YScO3 (Imma), Sc 2p3/2 core level / HSE06 / BE relative to the VBM: 397.78 eV
Zr₃O₃N₂ (No. 8), absolute temperature 600 K / r2SCAN / cubic force at classical thermal amplitudes (% of harmonic): 18 / four-phonon share of heat-carrying phonon scattering in per cent: 11 / percentage contribution of tunneling to thermal conductivity: 14
In₂GeSe₄ (No. 12), valence-band holes / r2SCAN + SOC (remark: The undoped crystal's own electrons and holes change the coefficient by 10 μV/K or more up to 10¹⁹ per cm³ at 600 K and up to 10²⁰ at 900 K, and the second set's often at heavier doping and lower temperature too. Those values, of which some even have their sign reversed, hang on the gap, and on giving electrons and holes the same relaxation time. r2SCAN usually makes a gap too narrow. HSE06 gives these bands a gap of 0.56 eV) / Seebeck coefficient α for a doping density of 1e+18/cm³ at 600 K: 5 μV/K / Seebeck coefficient α for a doping density of 1e+19/cm³ at 600 K: 280 μV/K / Seebeck coefficient α for a doping density of 1e+20/cm³ at 600 K: 214 μV/K / Seebeck coefficient α for a doping density of 1e+21/cm³ at 600 K: 80 μV/K
CrNbSe₄S (No. 11), absolute temperature 600 K / r2SCAN+rVV10 (remark: metallic, and in good metals electrons carry most of the heat; the lattice part leaves out scattering by electrons, so may be too high) / phonon thermal conductivity: 2.8 W/(m K) / isotopically pure lattice thermal conductivity: 2.8 W/(m K) / κL at 100 nm grain size: 2.2 W/(m K) / phonon thermal diffusivity: 1.4 mm²/s / volumetric heat capacity at constant volume: 1.94 MJ/(m³ K) / heat-capacity-weighted relative anharmonic linewidth (% of phonon frequency): 1.9
CaCu₄Al₈ (No. 139) / r2SCAN / Tc (μ* = 0.10): 0.00 K / Tc (μ* = 0.16): 0.00 K
Pt₅AlP (No. 123) / r2SCAN + SOC (remark: The undoped crystal's own electrons and holes change the coefficient by 10 μV/K or more up to 10²⁰ per cm³ at 300 K, up to 10²¹ at 600 K and up to 10²¹ at 900 K, and the second set's often at heavier doping and lower temperature too. Those values, of which some even have their sign reversed, hang on the overlap, and on giving electrons and holes the same relaxation time. r2SCAN can close a real gap. HSE06 gives these bands no gap) / 300 K thermoelectric power (TEP) without doping: -2 μV/K / 600 K thermoelectric power (TEP) without doping: -2 μV/K / 900 K thermoelectric power (TEP) without doping: -4 μV/K
L12 VCo₃ / r2SCAN / largest phonon frequency in the Brillouin zone: 282 cm^-1 / centroid of the phonon DOS: 205 cm^-1 / Debye characteristic temperature from the first moment of the phonon spectrum: 393 K / largest gap in the phonon spectrum: 0 cm^-1 / phonon zero-point energy EZP: 38.1 meV atom⁻¹ / isochoric specific heat capacity (298 K): 0.403 J g⁻¹ K⁻¹
NaSmS₂ (No. 166) / HSE06 / high-frequency dielectric constant: 4.73 / real part of the refractive index: 2.18 / birefringence: 0.255 / below-bandgap Fresnel reflectance: 0.137 / electronic dipole polarizability: 12.6 Å³ per formula unit
Ba₂HfS₄ (No. 139), valence-band holes / HSE06 + SOC / Seebeck coefficient α for a doping density of 1e+18/cm³ at room temperature: 595 μV/K / Seebeck coefficient α for a doping density of 1e+19/cm³ at room temperature: 398 μV/K / Seebeck coefficient α for a doping density of 1e+20/cm³ at room temperature: 215 μV/K / Seebeck coefficient α for a doping density of 1e+21/cm³ at room temperature: 100 μV/K
RaNb2O6 (P21/c) / r2SCAN / isochoric specific heat capacity (298 K): 0.342 J g⁻¹ K⁻¹
Ca₂CdP₂ (No. 36) / r2SCAN / vibrational free energy at 50 K: 33 meV atom⁻¹ / vibrational free energy at 100 K: 30 meV atom⁻¹ / vibrational free energy at 200 K: 12 meV atom⁻¹ / vibrational free energy at 298 K: -16 meV atom⁻¹ / vibrational free energy at 600 K: -145 meV atom⁻¹ / vibrational free energy at 1000 K: -375 meV atom⁻¹
CsCrCl₃ (No. 15) / r2SCAN+U+rVV10 / vibrational free energy at 50 K: 25 meV atom⁻¹ / vibrational free energy at 100 K: 19 meV atom⁻¹ / vibrational free energy at 200 K: -6 meV atom⁻¹ / vibrational free energy at 298 K: -42 meV atom⁻¹ / vibrational free energy at 600 K: -195 meV atom⁻¹ / vibrational free energy at 1000 K: -458 meV atom⁻¹
LaAg₅F₈ (No. 119) / r2SCAN / largest linear electro-optic coefficient: 0.47 pm/V / largest EO figure of merit n³r: 2.84 pm/V / maximum n³r/ε with ε along the applied field: 0.26 pm/V
GeSi₂Se₆ (No. 15) / r2SCAN+rVV10 / root-mean-square displacement of Ge along one axis at 0 K: 0.043 Å / root-mean-square displacement of Si along one axis at 0 K: 0.050 Å / root-mean-square displacement of Se along one axis at 0 K: 0.048 Å
chalcopyrite CdSiP₂, absolute temperature 600 K / r2SCAN / median phonon mean free path for heat conduction: 160 nm / median vg (heat carriers): 2.8 km/s / median lifetime of the phonons responsible for heat conduction: 47 ps
K₂TiO₃ (No. 63), absolute temperature 300 K / r2SCAN / phonon thermal conductivity: 2.5 W/(m K) / isotopically pure lattice thermal conductivity: 2.5 W/(m K) / κL at 100 nm grain size: 2.3 W/(m K) / phonon thermal diffusivity: 1.2 mm²/s / volumetric heat capacity at constant volume: 2.13 MJ/(m³ K) / heat-capacity-weighted relative anharmonic linewidth (% of phonon frequency): 6.9
AgHg2InSe4 (Cm) / r2SCAN+rVV10 / shortest In–Se bond length: 2.55 Å / shortest Ag–Se bond length: 2.59 Å / shortest Hg–Se bond length: 2.60 Å
LaP₅ (No. 11), absolute temperature 300 K / r2SCAN / median heat-carrier speed in the least thermally conductive direction: 1.2 km/s / median phonon lifetime (heat-carrying modes, minimum-κ direction): 9.0 ps
ordered In₀.₂₅Al₀.₇₅Te (No. 186) / r2SCAN+rVV10 and r2SCAN / conduction-band Fröhlich electron–phonon coupling constant: 0.345 / conduction-band polaron binding energy: 10 meV / dimensionless Fröhlich hole–phonon coupling constant: 0.392 / Eb (hole polaron): 12 meV / polaron effective mass mp* (holes): 0.41 m0 / ⟨ħω_LO⟩: 30 meV
Ti₂FeNiSb₂ (No. 160) / r2SCAN (remark: signs depend on the cell's orientation) / piezoelectric stress coefficient e15: 0.68 C/m² / piezoelectric stress coefficient e22: 1.26 C/m² / piezoelectric stress coefficient e31: 0.80 C/m² / piezoelectric stress coefficient e33: -1.05 C/m²
Sr₃YIrO₆ (No. 167), absolute temperature 300 K / r2SCAN / frequency at 50% cumulative lattice thermal conductivity: 73 cm^-1 / frequency at 90% cumulative lattice thermal conductivity: 161 cm^-1
H-LaBO₃ (No. 11) / r2SCAN / averaged La self-IFC: 182 N/m / averaged B self-IFC: 630 N/m / averaged O self-IFC: 299 N/m
Pb2CoWO6 (C2/m) / r2SCAN+U / shortest W–O bond length: 1.92 Å / shortest Co–O bond length: 2.11 Å / shortest Pb–O bond length: 2.59 Å
La₂AgAlS₅ (No. 36) / r2SCAN (remark: without LO-TO splitting) / ω_max(Γ): 472 cm^-1